DFT results

Compound & Case & Method & Remark & Integrated IR absorption intensity per cell, polarised along the surface normal [km/mol] \\
\hline
OH-terminated α-cristobalite SiO$_{2}$(101) with 4.9 single Si-OH groups per nm² & band of the Sn-O stretch of OH bonded to Sn (one mode per cell) at the reacting site after the step Sn-O-H* + HfCl4 → Sn-O-HfCl3* + HCl (earlier: SnCl4 binds at O-H and loses Cl as HCl, then H2O replaces the grafted group's Cl with OH, releasing HCl (three times)), 1.6 nm² cell & r²SCAN+rVV10 & not checked against measurements; the product may have lower forms & 2.3 \\
β-Si3N4(0001) with 6.0 NH2 and 6.0 NH per nm² & band of the symmetric N-H stretch of weakly hydrogen-bonded NH2 bonded to Si (one mode per cell) at the reacting site before the step N-H* + SiHCl3 → N-SiHCl2* + HCl, 1.5 nm² cell & DFT (PBEsol) & not checked against measurements & 2.7 \\
H-terminated Si(110) (apart from the reaction site) & band of the antisymmetric B-H stretch of BH2 bonded to two Ge (one mode per cell) at the reacting site after the step B2H6(g) → BH3* + BH3(g) (at two bonded surface atoms (bare Ge and bare Ge)), 1.3 nm² cell & rev-vdW-DF2 & not checked against measurements; the product may have lower forms & 2.0 \\